Crystal & Space group & Case & Functional & Remark & Result \\
\hline
ZrBr (zirconium(I) bromide) & #166 & 2D sheet, layer number N = 1 & PBE+D3(BJ) & doubtful & average DOS within approximately ±0.2 eV of the Fermi level 0.198 states/eV per atom \\
CrTiB$_4$ & #191 & - & r2SCAN meta-GGA & - & average DOS within approximately ±0.4 eV of the Fermi level 0.324 states/eV per atom; spin polarization around the Fermi energy 60.54 %; maximum atom-resolved spin moment 2.268 μB \\
SnGe2STe2 & Cm & - & WC & - & average electron effective mass 0.24 m₀ \\
MgLi$_6$Cl$_8$ & #139 & - & DFT (PBEsol) & - & lattice parameter a 7.189 Å; unit cell dimension c 10.17 Å \\
ZrTa2C3 & P-3m1 & (10-10) surface, 5.5 Å film & WC & doubtful: it includes the strain energy of another functional's geometry & surface energy γ 4.09 J m-2 \\
(0001) Zr$_3$C$_2$ surface & #167 & film thickness 10.7 Å & DFT-LDA & - & average DOS within approximately ±0.4 eV of the Fermi level 0.751 states/eV per atom \\
Al$_3$GaCdZnO$_8$ & #160 & neutral Cd on the Al site, 28-atom cell, chemical potentials of the pure elements & r2SCAN meta-GGA & doubtful: it includes the strain energy of another functional's geometry & formation energy 7.67 eV \\
HfZrBr$_5$Cl & #8 & - & rVV10 & doubtful: it includes the strain energy of another functional's geometry & formation energy -1.67 eV per atom \\